gaseous SH, name: sulfanyl radical
functional: binary-encounter-Bethe (BEB) theory on G0W0 levels//ωB97X-D3(BJ)
remark: not checked against measurements
electron energy at the peak of the ionisation cross section: 61 eV

gaseous SiMe(NH2), name: amido(methyl)silicon
functional: binary-encounter-Bethe (BEB) theory on G0W0 levels//ωB97X-D3(BJ)
remark: not checked against measurements
electron energy at the peak of the ionisation cross section: 65 eV

gaseous SOF2, name: thionyl fluoride
functional: binary-encounter-Bethe (BEB) theory on G0W0 levels//ωB97X-D3(BJ)
remark: not checked against measurements
electron energy at the peak of the ionisation cross section: 106 eV

gaseous triazole, name: 1,2,4-triazole
functional: binary-encounter-Bethe (BEB) theory on G0W0 levels//ωB97X-D3(BJ)
remark: not checked against measurements
electron energy at the peak of the ionisation cross section: 82 eV

gaseous PhOMe, name: anisole
functional: binary-encounter-Bethe (BEB) theory on G0W0 levels//ωB97X-D3(BJ)
remark: not checked against measurements
electron energy at the peak of the ionisation cross section: 75 eV

gaseous Sn(MeCp)2, name: bis(methylcyclopentadienyl)tin
functional: binary-encounter-Bethe (BEB) theory on G0W0 levels//ωB97X-D3(BJ)
remark: not checked against measurements
electron energy at the peak of the ionisation cross section: 66 eV

gaseous Ge(OMe), name: methoxogermanium
functional: binary-encounter-Bethe (BEB) theory on G0W0 levels//ωB97X-D3(BJ)
remark: not checked against measurements
electron energy at the peak of the ionisation cross section: 67 eV

gaseous GeH3, name: germyl radical
functional: binary-encounter-Bethe (BEB) theory on G0W0 levels//ωB97X-D3(BJ)
remark: not checked against measurements
electron energy at the peak of the ionisation cross section: 54 eV